DFT results

At the GGA-PBEsol level, t-ZrO$_{2}$ (space group P42/nmc) with 12.5% Ta on the cation sublattice and 3.12% compensating cation vacancies per cation site (zero stress, one Zr$_{27}$Ta$_{4}$O$_{64}$ special quasirandom structure (SQS)) (remark: the same calculation in r2SCAN+rVV10 missed its lab check) shows a ΔE vs. Pca2_1 of 21.6 meV per formula unit.
According to r²SCAN, t-phase (P42/nmc) Hf$_{0.25}$Zr$_{0.75}$O$_{2}$ with an uncompensated O-vacancy concentration of 4.69% of O sites (zero stress, one Zr$_{24}$Hf$_{8}$O$_{61}$ special quasirandom structure (SQS)) (remark: the same calculation in r2SCAN+rVV10 missed its lab check) has a ΔE vs. Pca2_1 of 31.0 meV per formula unit.